DFT results

compound & space group & case & method & VBM depth below vacuum [eV] & measured \\
\hline
In$_{2}$GaNAs$_{2}$ & #44 & (100) surface, 5.9 Å thick film & r²SCAN & 5.10 & - \\
KScO$_{2}$ & #166 & (11-20) surface, 6.4 Å thick film & GGA-PBEsol & 4.01 & - \\
YSc$_{4}$N$_{5}$ & #12 & (100) surface, 18.8 Å thick film & GGA-PBE & 3.79 & - \\
wurtzite AlN & P63mc & (11-20) surface, 6.3 Å film & HSE06@PBE & 6.75 & AlN (P63mc): ionisation energy = 9.5 eV (air-exposed epitaxial film, unchanged after sputter and anneal, synchrotron ARUPS) \\
theta-Al$_{2}$O$_{3}$ & - & (100) surface, 17.4 Å thick film & GGA-PBE & 6.82 & - \\
t-HfO$_{2}$ & - & (100) surface, 9.0 Å thick film & PW91 & 4.97 & - \\
rock-salt PbS & - & (001) surface, 8.9 Å thick film & GGA-PBE & 4.32 & PbS (Fm-3m): ionisation energy = 5 eV (photoemission threshold) \\
CsKSnCl$_{6}$ & #216 & (110) surface, 3.7 Å thick film & PBE0@PBE & 8.51 & - \\
β-Y$_{2}$Si$_{2}$O$_{7}$ & #12 & (110) surface, 10.8 Å thick film & LDA & 6.66 & - \\
ordered InAs$_{0.5}$P$_{0.5}$ & #156 & (11-20) surface, 4.2 Å thick film & GGA-PBEsol & 5.45 & - \\
Ge4Si & C2/m & (100) surface, 11.6 Å film, hydrogen-capped & HSE06@PBE & 4.97 & - \\
TaSiC$_{2}$ & #186 & (10-10) surface, 5.5 Å thick film & GGA-PBE & 4.99 & - \\